Crystal  Case  Theory  Remark  Result
BHCl on Rh(100)  -  r²SCAN+rVV10//rev-vdW-DF2  the same calculation in rev-vdW-DF2 missed its lab check; some starts fell apart, so it may be short-lived  reaction energy to form it from the gases BH3, HCl and H2 -3.01 eV
a P vacancy near the interface of pseudomorphic In0.5Ga0.5P on GaAs(001)  0.7 Å into the In0.5Ga0.5P from interface 1, at a site bonded to 3 Ga + 1 In, Fermi level at the VBM of GaAs, against black P  DFT-HSE06  one site in one model; not converged with the cell's size; not checked against measurements  defect formation energy E_f for q = -1 3.85 eV; defect formation energy E_f for q = -2 5.14 eV
Zr(cyclo[C(CH3)CHCCHCH])(CH3O)(MeCp)(CH3) adsorbed on Al-terminated D023-ZrAl3(110)  -  r²SCAN+rVV10//rev-vdW-DF2  the same calculation in rev-vdW-DF2 missed its lab check  reaction energy to form it from solid zirconium and gaseous CH4, H2O and H2 11.19 eV
CN adsorbate on the Si termination of HfSi(210) (axis convention b < c < a)  -  r²SCAN+rVV10//rev-vdW-DF2  the same calculation in rev-vdW-DF2 missed its lab check  reaction energy to form it from the gases CH4, NH3 and H2 2.16 eV
CH2N(CH2)CH2 on Pt(111)  -  r²SCAN+rVV10//rev-vdW-DF2  the same calculation in rev-vdW-DF2 missed its lab check  reaction energy to form it from the gases CH4, NH3 and H2 2.08 eV
interstitial O near the interface of amorphous HfO2 on amorphous InGa3Zn2O8  4.1 Å into the amorphous HfO2 from interface 2, bonded to 2 Hf + 1 O at charge 0, bonded to 5 Hf at charge -2, Fermi level at the VBM of amorphous InGa3Zn2O8, against O2 molecules  DFT-HSE06  one site in one model; not checked against measurements  defect formation energy E_f for q = 0 1.32 eV
V_O defect in the vicinity of the interface between a-Al2O3 and the (001) surface of SnO  3.8 Å into the amorphous Al2O3 from interface 2, at a site bonded to 3 Al, Fermi level at the VBM of SnO, against O2 molecules  HISS  one site in one model; a nearby site is lower; a lower state of another sort isn't counted; not converged with the cell's size; a lower structure may be missing; not checked against measurements  defect formation energy E_f for q = +2 8.02 eV
SiH3SiH2SiH2 on Ni/Si-terminated NiSi(111) + 1.9 dmap/nm² precoverage  1.54 nm² cell, dmap: 1-dimethylamino-2-propoxide  rev-vdW-DF2  this method missed its lab check on clean surfaces; the layer has a lower arrangement that the search missed  formation energy relative to SiH4(g) and H2(g) -1.02 eV
an O vacancy holding one H in amorphous In-Ta oxide (In:Ta = 5:1)  mean over sites, Fermi level at the conduction band minimum, against ½O2 and ½H2  HISS  a learned potential made the glass; not checked against measurements; single trapped electrons weren't searched, and may be lower in hybrids  E^f (q = +1) 3.86 eV
SiH2CH3 adsorbed on Si-terminated Mo3Si(110) precovered with 17.7 Si per nm²  1.35 nm² cell  RPBE//rev-vdW-DF2  the same calculation in rev-vdW-DF2 missed its lab check on clean surfaces; the search may have missed a lower arrangement of the layer  reaction energy to form it from the gases CH4, SiH4 and H2 0.20 eV; weakening of adsorption relative to the clean surface (positive if weaker) 0.60 eV
atomic H adsorbed on Si-terminated tetragonal MoSi2(112) precovered with 6.5 CH3 per nm²  1.24 nm² cell  r²SCAN+rVV10//rev-vdW-DF2  the same calculation in rev-vdW-DF2 missed its lab check on clean surfaces; the surface itself rearranges; an adsorbed state may be short-lived; the layer has a lower arrangement that the search missed; may include a further rebuilding of the surface  energy of formation from H2(g) -0.47 eV; weakening of adsorption relative to the clean surface (positive if weaker) 0.15 eV
Mg on Hf's site near the interface of monoclinic HfO2(001) on amorphous SiO2  1.2 Å into the monoclinic HfO2 from interface 2, at a site bonded to 7 O, Fermi level at the VBM of monoclinic HfO2, against hcp Mg and hcp Hf  DFT-r2SCAN  one site in one model; not checked against measurements  defect formation energy E_f for q = 0 7.33 eV; defect formation energy E_f for q = -1 8.05 eV; defect formation energy E_f for q = -2 9.17 eV